DD-r2SCANH gives VTlCs2Se4 (I-42m, no. 121) a calculated direct gap Eg,dir of 3.075 eV.